Calculated properties

LAK predicts that Sr substituting for W in hexagonal WSi2 (P6222) (1 in 9) (remark: doubtful: it includes the strain energy of another functional's geometry) has a ΔE_sub of 5.42 eV.
r2SCAN meta-GGA predicts that Cu substituting for Mn in Ti2MnFePt2Ga2 (P-4m2) (1 in 4) (remark: doubtful: the cells may be in different spin or electronic states, so their differences needn't come from the stated change) has a ΔE_sub of -0.26 eV.
BEEF-vdW predicts that substitutional cobalt on the iron site in iron gallium silicide Fe2GaSi (P4/mmm, #123) (1-in-16 replacement) has a density of states within about 0.4 eV of the Fermi energy of 0.779 states/eV per atom and a maximum site-projected spin moment of 0.000 μB.
GGA-PBEsol gives Cs2AsP2 (C2/m, #12) a conduction-band effective mass of 0.54 m_e.
r2SCAN meta-GGA gives the silver indium fluoride Ag5InF8 (C2/m, #12) a unit-cell parameter a of 9.660 angstrom, a lattice parameter b of 7.506 angstrom and a unit-cell parameter c of 7.230 angstrom.
GGA-PBEsol gives a neutral gallium-on-tellurium antisite in copper gallium telluride CuGa2Te4 (I-42m, #121) (calculated in a cell of 35 atoms) a density of states within about 0.4 eV of the Fermi energy of 0.361 states/eV per atom.
HSE06 hybrid DFT gives the beryllium zinc selenide BeZnSe2 (Pmn21, #31) a unit-cell parameter a of 3.820 angstrom, a lattice parameter b of 7.694 angstrom, a unit-cell parameter c of 5.420 angstrom, a density of 4.844 g cm⁻³, a mean nearest-neighbor separation of 2.280 angstrom and a minimum atomic pair distance r_min of 2.222 angstrom.
HSE06 hybrid DFT gives substitutional nitrogen on the oxygen site (site 5 of 5) in cesium bismuth oxide Cs2Bi2O5 (P1, #1) (N doping level: 20%) (remark: doubtful) a total spin moment ms of the cell of 0.500 μB and a maximum site-projected spin moment of 0.212 μB.